First-principles data

Lu3Ni2Cd2Ga4 intermetallic [Pmmn] by DFT-PBE -> largest local spin magnetic moment μ_spin 0.000 μ_B
Mn2Cl2BrI [R3m] by SCAN+rVV10 -> largest local spin magnetic moment μ_spin 4.533 μ_B
chromium arsenide (CrAs2) [Pnnm], ↑↑ spin arrangement by DFT (LDA) -> largest local spin magnetic moment μ_spin 1.782 μ_B
NiCa2O3Br [P4/nmm] by HSE06+D3(BJ) -> largest local spin magnetic moment μ_spin 0.812 μ_B